When GaO4V (space group No. 63) is calculated with r2SCAN meta-GGA, the heat of formation is -2.36 eV atom⁻¹. We ran PET-OMAD-S (machine-learned potential) on CaGeIn2 (space group No. 225) (with the lattice vectors of Li2CaGe) and found that its C11 is 114.0 GPa, its C12 is 183.2 GPa and its C44 is 56.37 GPa. We ran HSEsol on La3Ni2O6 (space group I4/mmm) and found that its computed bandgap is 0.00 eV. When F6Li2MoNa (space group No. 148) is calculated with MS1, the total magnetic moment per atom is 0.30 Bohr magnetons per atom. When CaF2-type NiSi2 ((001) in-plane biaxial strain of -1.5%) is calculated with GFN1-xTB (tight binding), the E_strain is -0.118 meV per atom and the average in-plane stress (tensile positive) is 0.178 GPa. When RuIn3 (space group P42/mnm) (-0.5% uniaxial strain along [100]) is calculated with r2SCAN meta-GGA, the E_strain is 0.244 meV per atom and the axial stress under uniaxial loading (tensile positive) is -0.618 GPa. We ran optB86b-vdW on Ag4Ba2CuGe3 (space group No. 115) and found that its computed bandgap is 0.00 eV. We ran r2SCAN+D3(BJ) on S5Se3TaW3 (space group No. 8) ((100) in-plane biaxial strain of +1%) and found that its largest S–ligand distance in the first coordination shell is 2.463 angstrom and its strain perpendicular to the (100) plane is -0.299 %. When C12H30I4N2 (space group No. 12) is calculated with HISS+SOC (remark: doubtful), the directionally averaged hole effective mass (harmonic mean) is 2.733 m_0. We ran DFT (PBEsol) on Co2PtPd (space group P4/mmm) (+0.5% uniaxial strain along [001]) and found that its computed bandgap is 0.00 eV. We ran HSE06@PBE on ordered CdSe0.25Te0.25S0.5 (space group No. 38) and found that its computed bandgap is 1.06 eV. When CoGaSc2 (space group No. 123) is calculated with r2SCAN meta-GGA, the ν (Hill average) is 0.255, the longitudinal acoustic velocity (polycrystalline average) is 5.555 km s⁻¹, the speed of sound (shear waves, polycrystal) is 3.188 km s⁻¹ and the Debye temperature Θ_D from the average sound velocity is 407.9 K.